With revPBE0, we obtain for Ag2FeCuP2O8 (P-4) (+1.5% uniaxial strain along [001]) (remark: doubtful: it relaxed to a cell whose proportions differ from the given one's by over 8%) a max. atomic spin moment m_s of 3.553 μB, an E_strained − E_unstrained of 0.196 meV per atom and a uniaxial normal stress (compression negative) of 0.292 GPa.

Calculations on LuCo (No. 221) with MS-PBEl yield a max. atomic spin moment m_s of 1.043 μB and a relative energy E_rel (reference: Cmcm structure) of -121.2 meV per atom.

Calculations on CsFeO6I (No. 149) (at a pressure of 5 GPa) with HSE06 yield a max. atomic spin moment m_s of 1.916 μB and a median optical transition energy E_med of 9.156 eV.

Calculations on Mg3ZnV2O8 (No. 166) ([0001] axis strained uniaxially by +2.4%) with r2SCAN yield a max. atomic spin moment m_s of 1.038 μB, an E_strained − E_unstrained of 4.245 meV per atom and a uniaxial normal stress (compression negative) of 5.690 GPa.

With PBEsol, we obtain for MnIn2S2Se2 (No. 5) (up-up-down spin configuration) a max. atomic spin moment m_s of 4.140 μB and a relative total energy (ferromagnetic start = 0) of -12.75 meV per Mn atom.

Calculations on PtMn (P4/mmm) (+1% biaxial strain in the (100) plane) with HSE03 yield a max. atomic spin moment m_s of 4.273 μB. As measured, unstrained PtMn (P4/mmm) has an ordered moment of 4.3 μB (for Mn, atomically ordered).

Calculations on beta-Cr2P2O7 with LDA yield a max. atomic spin moment m_s of 3.704 μB.

With r2SCAN-L, we obtain for MnSnS3 (No. 11) (ferromagnetic (010) sheets with alternating magnetization) a max. atomic spin moment m_s of 3.857 μB.

With vdW-DF-cx+U, we obtain for CoInAlSe4 (No. 82) a max. atomic spin moment m_s of 2.626 μB.

With HSE06+D3(BJ), we obtain for C10H2CuF12O4 (No. 2) (at a pressure of 1 GPa) a max. atomic spin moment m_s of 0.719 μB.

With PBE, we obtain for CsRbCoAs2 (Cmcm) a max. atomic spin moment m_s of 1.110 μB.

With r2SCAN+SOC, we obtain for Sc4TiTe3 (No. 221) (remark: doubtful) a max. atomic spin moment m_s of 1.790 μB.

Calculations on Fe2P2O7 (P21/c) with PBEsol yield a max. atomic spin moment m_s of 3.527 μB.

Calculations on Rb2FeF5 (No. 123) ([001] axis strained uniaxially by -1.5%) with LDA+U yield a max. atomic spin moment m_s of 4.281 μB. As measured, unstrained Rb2FeF5 (Pnma) has an ordered moment of 3.5 μB (for Fe, 0 K, neutron diffraction).

With LDA, we obtain for Cs2FeBrF6 (I4/mmm) a max. atomic spin moment m_s of 4.025 μB.

Calculations on PbMn2Cl6 (P-31m) with revTPSS yield a max. atomic spin moment m_s of 4.497 μB.

Calculations on HoOF (R-3m) with r2SCAN yield a max. atomic spin moment m_s of 3.936 μB.

Calculations on Pr2Hf2O5S2 (I4/mmm) (on the lattice of Pr2Ti2O5S2) with HSE06 yield a max. atomic spin moment m_s of 1.897 μB.

With EV93, we obtain for LiY2RuO6 (P21/c) (on the lattice of LiLa2RuO6) a max. atomic spin moment m_s of 2.034 μB.

With PBEsol, we obtain for SnMnO4 (P21/c) a max. atomic spin moment m_s of 2.633 μB.

Calculations on V2AgO6 (P-1) with HSE06 yield a max. atomic spin moment m_s of 0.533 μB.

Calculations on PbReF6 (No. 166) with r2SCAN yield a max. atomic spin moment m_s of 1.759 μB.

Calculations on Rb4IrO4 (No. 12) with PBEsol yield a max. atomic spin moment m_s of 1.132 μB.

Calculations on Na2OsCl6 (R-3) with PBEsol yield a max. atomic spin moment m_s of 1.464 μB.